Calculated properties

monoclinic ordered AlI0.5Br0.5 [C2/m]; rVV10; mean distance between the Al site and its first-shell neighbors 2.576 angstrom